compound; symmetry; method; enthalpy of formation [eV per atom]
Zn3SeS2; Cc; DFT-r2SCAN; -0.93